Computed values

PbCdS$_2$ in R3m, #160, on the lattice of PbCdSe2; LDA; mean nearest-neighbour distance: 2.650 Å; mean distance between the S site and its first-shell neighbors: 2.677 Å
gamma-GeTe in Pnma, +6.75% shear strain between [001] and [010]; rev-vdW-DF2; mean nearest-neighbour distance: 2.851 Å; shortest center-to-vertex distance in the Ge coordination polyhedron: 2.851 Å; longest Ge–neighbour distance in the first coordination sphere: 3.362 Å
TiZrPTe2, sheet, +4.8% uniaxial strain in its plane, at right angles to a shortest lattice vector, other dimensions held; PBEsol; mean nearest-neighbour distance: 2.650 Å; out-of-plane distance between the outermost atoms: 6.333 Å; shortest center-to-vertex distance in the Ti coordination polyhedron: 2.494 Å; longest Ti–neighbour distance in the first coordination sphere: 2.819 Å
BiAlSe$_3$ in R-3c, #167, on the lattice of YAlSe3; PBEsol; mean nearest-neighbour distance: 2.570 Å; average distance from the Bi site to its 3 nearest neighbors: 2.859 Å
Cd3SnS4 in R-3m, on the lattice of Cd3GeS4; r2SCAN; mean nearest-neighbour distance: 2.739 Å; average distance from the Sn site to its 3 nearest neighbors: 2.739 Å
Al3GaN4 in Pm-3m, +2.25% biaxial strain in the (001) plane, other dimensions held; PBEsol; mean nearest-neighbour distance: 2.047 Å; shortest center-to-vertex distance in the N coordination polyhedron: 2.047 Å; longest N–neighbour distance in the first coordination sphere: 2.094 Å
CeYCo4Si4 in C2/m, +2% biaxial strain in the (001) plane, other dimensions held; LDA; mean nearest-neighbour distance: 2.401 Å; shortest center-to-vertex distance in the Si coordination polyhedron: 2.241 Å; longest Si–neighbour distance in the first coordination sphere: 2.568 Å
YbScSi$_2$ in Amm2, #38, +1.5% biaxial strain in the (100) plane, other dimensions held; PBE; mean nearest-neighbour distance: 2.675 Å; shortest center-to-vertex distance in the Si coordination polyhedron: 2.436 Å; longest Si–neighbour distance in the first coordination sphere: 2.436 Å
Ta$_3$Ge in Pm-3n, #223, on the lattice of V3Ge; r2SCAN; mean nearest-neighbour distance: 2.440 Å; average distance from the Ta site to its 14 nearest neighbors: 2.754 Å
L12 Pt3Ni in Pm-3m, +1% biaxial strain in the (001) plane, other dimensions held; PBE; mean nearest-neighbour distance: 2.756 Å; shortest center-to-vertex distance in the Ni coordination polyhedron: 2.756 Å; longest Ni–neighbour distance in the first coordination sphere: 2.770 Å
AgMgSb in P4/nmm, on the lattice of KMgSb; PBE; mean nearest-neighbour distance: 2.895 Å; average distance from the Ag site to its 9 nearest neighbors: 3.153 Å
AuCuSn$_2$ in P-3m1, #164, +3% biaxial strain in the (10-10) plane, other dimensions held; PBEsol; mean nearest-neighbour distance: 2.730 Å; shortest center-to-vertex distance in the Sn coordination polyhedron: 2.765 Å; longest Sn–neighbour distance in the first coordination sphere: 2.879 Å
In in R-3m, #166; LDA (remark: doubtful); mean nearest-neighbour distance: 3.043 Å; unit-cell edge length c: 6.667 Å; average distance from the In site to its 6 nearest neighbors: 3.043 Å
W$_2$MoS$_4$Se$_2$, two-dimensional (2D) nanosheet, -3% biaxial strain in its plane; PBEsol; mean nearest-neighbour distance: 2.405 Å; out-of-plane distance between the outermost atoms: 3.371 Å; shortest center-to-vertex distance in the W coordination polyhedron: 2.373 Å; longest W–neighbour distance in the first coordination sphere: 2.505 Å
NbMo in Cmmm, #65, +0.75% shear strain between [010] and [100]; PBE; mean nearest-neighbour distance: 2.780 Å; shortest center-to-vertex distance in the Nb coordination polyhedron: 2.780 Å; longest Nb–neighbour distance in the first coordination sphere: 2.818 Å
As2Te3 in C2/m, +1.6% uniaxial strain along [100], other dimensions held; PBE+D3(BJ); mean nearest-neighbour distance: 2.747 Å; shortest center-to-vertex distance in the Te coordination polyhedron: 2.680 Å; longest Te–neighbour distance in the first coordination sphere: 3.138 Å